DFT results

At the r2SCAN+rVV10 level, the reaction MoO2Cl2 → MoOCl2* + O* at a full inhibitor layer of CF3C2H4SH (bound by CF3C2H4SH → C3H4SF3* + ½ H2; 5.9 per nm²) on Mo(110) (clean surface) (1.54 nm² cell) (remark: not checked against measurements; the top may be a constrained point on the way into the layer) shows a ΔE_TS (vs. separated reactants) of 3.52 eV and a transition-state destabilization by the inhibitor (positive if raised), inhibited minus uninhibited surface at their respective best sites of 8.68 eV.
At the optB88-vdW//r2SCAN+rVV10 level, the reaction O-H* + HfCl4 → O-HfCl3* + HCl at a full inhibitor layer of 3-hexyne (bound by hexyne + H* → C6H11*; 2.8 per nm²) on wz-CoO(0001) with 5.7 bridging OH nm⁻², as a model of the native oxide on cobalt (1.40 nm² cell) (remark: not checked against measurements; from a constrained structure, not a true saddle; the true top may be higher; this method nearly closes the oxide's gap) shows a ΔE_TS (vs. separated reactants) of 0.33 eV, an activation barrier relative to the adsorbed state of 0.81 eV and a transition-state destabilization by the inhibitor (positive if raised), inhibited minus uninhibited surface at their respective best sites of 2.60 eV.
According to r2SCAN+rVV10, the reaction [C4H7O]* + HfCp2Me2 → Me* + [C4H7O]Hf(C5H5)2Me* (HfCp2Me2 = bis(cyclopentadienyl)dimethylhafnium) at a full inhibitor layer of butanal (bound by butanal → C4H7O* + ½ H2; 3.8 per nm²), less one molecule per cell, on bare Ru(0001) (1.57 nm² cell) (remark: not checked against measurements; from a constrained structure, not a true saddle) has a ΔE_TS (vs. separated reactants) of -0.72 eV and an activation barrier relative to the adsorbed state of 0.30 eV.
At the r2SCAN+rVV10 level, the reaction Ru(PhEt)(Et-chd) → Ru(Et-chd)* + PhEt* (Ru(PhEt)(Et-chd) = (1-ethyl-1,4-cyclohexadiene)(ethylbenzene)ruthenium) at a full inhibitor layer of butanethiol (bound by BuSH → C4H9S* + ½ H2; 6.1 per nm²), less one molecule per cell, on Cu(111) (clean surface) (1.48 nm² cell) (remark: not checked against measurements; a surface atom is drawn up, over an unknown barrier; from a constrained structure, not a true saddle; the inhibitors move aside, over an unknown barrier) shows a ΔE_TS (vs. separated reactants) of 3.13 eV, an activation barrier relative to the adsorbed state of 3.81 eV and a transition-state destabilization by the inhibitor (positive if raised), inhibited minus uninhibited surface at their respective best sites of 3.57 eV.
At the rev-vdW-DF2//r2SCAN+rVV10 level, the reaction [C6H5N]H* + Mo(NtBu)2(NMe2)2 → [C6H5N]Mo(NtBu)2(NMe2)* + HNMe2 (Mo(NtBu)2(NMe2)2 = bis(tert-butylimido)bis(dimethylamido)molybdenum) at a full inhibitor layer of aniline (bound by aniline → C6H6N* + ½ H2; 2.7 per nm²) on W(110) (clean surface) (1.48 nm² cell) (remark: not checked against measurements; from a constrained structure, not a true saddle) shows a ΔE_TS (vs. separated reactants) of 0.50 eV and an activation barrier relative to the adsorbed state of 1.41 eV.
At the HSE06-D3(BJ)//r2SCAN+rVV10 level, the reaction O-H* + Hf(NMe2)4 → O-Hf(NMe2)3* + HNMe2 (with further changes of bonds; Hf(NMe2)4 = tetrakis(dimethylamido)hafnium) on GaN(0001), with OH on three in four of the top Ga atoms and H2O on the rest (1.05 nm² cell) (remark: r2SCAN+rVV10 missed its lab check on barriers; a lower path may exist; the polar slab has an unscreened field; the slab has a lower form) shows a ΔE_TS (vs. separated reactants) of -0.69 eV.
According to optB88-vdW//r2SCAN+rVV10, the reaction O-H* + Y(MeCp)3 → O-Y(MeCp)2* + MeCpH (Y(MeCp)3 = tris(methylcyclopentadienyl)yttrium) at a full inhibitor layer of (dimethylamino)trimethylsilane (bound by SiMe3(NMe2) + H* → SiC3H9* + C2H7N; 2.8 per nm²) on amorphous SiO2 film surface with an areal OH density of 4.1/nm² (1.45 nm² cell) (remark: not checked against measurements; a spectator ligand has slipped on or left its metal; one patch of a glass that a learned potential made; the slab has a lower form) has a ΔE_TS (vs. separated reactants) of 2.18 eV, an activation barrier relative to the adsorbed state of 3.22 eV and a transition-state destabilization by the inhibitor (positive if raised), inhibited minus uninhibited surface at their respective best sites of 3.31 eV.
At the optB88-vdW//r2SCAN+rVV10 level, the reaction [C9H21NO3Si]H* + HfCl4 → [C9H21NO3Si]HfCl3* + HCl at a full inhibitor layer of (3-aminopropyl)triethoxysilane (bound by APTES → SiC9H22NO3* + H*; 1.7 per nm²) on amorphous Si3N4 surface with 4.3 NH2 nm⁻² and 4.3 NH nm⁻² (1.16 nm² cell) (remark: not checked against measurements; from a constrained structure, not a true saddle; its edge-sharing tetrahedra may be unusually reactive; one patch of a glass that a learned potential made; the products lie above the transition state; the reference layer relaxed to a lower form; the slab has a lower form) shows a ΔE_TS (vs. separated reactants) of -0.17 eV.